Simulation summary

FeNbRu$_2$(110) surface (space group No. 123), 11.0 Å film
functional: PBEsol
net spin moment: 0.96 μB/atom

AgCu$_4$Ni(11$\bar{2}$0) surface (space group No. 164), 7.8 Å film
functional: HSE06
net spin moment: 0.14 μB/atom